Computed values

formula	space group	case	method	remark	result
the gas-phase dissociation VO(OEt)3⁺ → VO(OEt)2 + OEt⁺ (rearranged)	-	-	ωB97M-V//ωB97X-D3(BJ)	not checked against measurements	reaction energy for dissociation at 0 K 0.45 eV
SiH4 adsorbed on Rh(211) precovered with 1.7 hfac per nm²	-	1.78 nm² cell, hfac: hexafluoroacetylacetonate	rev-vdW-DF2	this method missed its lab check on clean surfaces; an adsorbed state may be short-lived; only a state on top of the layer, and a chemisorbed one may have been missed; it may split as it lands; the layer has a lower arrangement that the search missed	chemisorption or physisorption energy (negative if bound) -0.28 eV
tungsten mononitride	Pm3̄m, #221	Na at the W position (Na_{W}), rich limits set by the pure elements or spontaneous vacancies, ignoring other compounds	PBEsol on r²SCAN geometries	not checked against measurements	solution energy of Na under W-rich conditions, relative to bulk Na 3.90 eV; solution energy of Na under N-rich conditions, relative to bulk Na 2.81 eV
copper	Fm3̄m, #225	vacancy-assisted Rh migration, on Cu's site, paired with a vacancy of Cu	RPBE on r²SCAN geometries	the same calculation in r2SCAN missed its lab check on differences between solutes	intrinsic diffusion activation energy (equilibrium vacancies) 2.09 eV; E_a for diffusion at constant c_v 1.12 eV
beta-Ga2O3	C2/m	S on O's site next to a vacancy of O, on the O site with 3 Ga neighbours at a mean 1.91 Å and the O site with 4 Ga neighbours at a mean 2.01 Å, net spin 0 μB at charge +2 and 1 μB at charge +1, in a metastable form at charge +1	HISS + one-dimensional multiphonon theory with HSE06 coupling	one charge is never the lowest (negative U); from an extrapolated curve; near or past the s-wave limit, so it only shows fast capture; such values missed their lab check badly, and real capture can be far faster	electron trapping cross-section at 300 K, direct multiphonon mechanism, trap charge +2 before capture 1.7e-12 cm²
HZO	Pc, #7	La–Sr complex (La_{Zr}–Sr_{Hf}), polar orthorhombic phase, Hf and Zr in alternate (001) planes, charge 0, spin 1/2, about C1 symmetry, nucleus: Zr with 7 O at 2.11 to 2.19 Å, 2.14 Å from the atom with the most spin	r²SCAN on HSE06 geometries	the defect's images may have set the spin's place	quadrupole interaction constant eQV_zz/h for zirconium-91 9.67 MHz; net spin within the atom's Voronoi cell -0.007 electrons
ditantalum nitride	P3̄m1, #164	freestanding 0.49-nm-thick (0001)-oriented thin film, 3 atomic layers, both faces Ta-terminated and cut 1.26 Å above the next N layer, 300 K, current along [1-100]	PBEsol on rescaled r²SCAN geometries	not checked against measurements	ballistic-limit G/W 5.68 G₀/nm; conductance per unit cross-section in the ballistic limit 0.904 ×10¹⁵ S/m²; per-area ballistic conductance ratio (G/A)/(G/A)_bulk 1.30; bulk-normalized conductivity (CRTA, same τ as bulk) 1.22
cobalt disilicide	Fm3̄m, #225	single additional Si atom, having taken the site of one Co, which it pushed off	PBEsol + defect scattering theory	not checked against measurements; less reliable, as a host atom has left its site	Δρ_0/c in the dilute limit 14.9 μΩ cm per at.%
m-hafnium oxide	-	Nb–Si complex (Nb_{Hf}–Si_{Hf}), charge +1, atom: Nb with 7 O at 1.94 to 2.25 Å, part of the defect	PBEsol ΔSCF on r²SCAN geometries	such values missed their lab check, which had only other elements	Nb 3d XPS chemical shift vs. Nb on the Hf site (q = +1) -0.32 eV
hexagonal lanthanum oxide	P3̄m1, #164	N–vacancy complex (N_{O}–V_{La}), charge -3, spin 1/2, on the O site with 6 La at a mean 2.73 Å, about C1 symmetry, nucleus: La with 6 O at 2.38 to 2.75 Å and 1 N at 2.74 Å, 2.74 Å from the atom with the most spin, mean of 2 alike	DD-PBE0 on HSE06 geometries	-	net spin within the atom's Voronoi cell -0.002 electrons
amorphous ternary oxide containing indium and zinc in a mole ratio of 1 to 1	-	O atom (bonded to 3 In and 1 Zn; 3.97 Å from the defect) at an O vacancy with one H 3.6 Å away (charge -1; as H on metal; the missing O was bonded to 1 In and 3 Zn; the metals nearest to the vacant site are In at 2.0 Å, Zn at 2.1 Å, In at 2.4 Å, In at 2.6 Å and Zn at 3.1 Å)	HSE06 on r²SCAN geometries	such values missed their lab check; a learned potential made the glass; it may ionize in a larger cell; metals trap two of the electrons, and in HSE06 such forms are almost never as stable as charge +1	nuclear quadrupole coupling constant C_Q of ¹⁷O -2.48 MHz
amorphous ternary oxide containing indium and gallium in a mole ratio of 3 to 1	-	Ga atom (bonded to 4 O; 3.90 Å from the defect) at an O vacancy holding one H (charge +1; as H on metal; the missing O was bonded to 3 In and 1 Ga; nearest metals In at 2.1 Å, Ga at 2.2 Å, In at 2.2 Å, In at 2.5 Å and In at 3.4 Å)	r²SCAN	not checked against measurements; a learned potential made the glass; without the cell's charged background, about 0.2 eV higher per unit of positive charge; with the core hole its sign may differ	initial-state chemical shift of the Ga 1s binding energy from its mean in the defect-free film 0.04 eV; defect-induced initial-state shift in the Ga 1s binding energy of the same atom 0.10 eV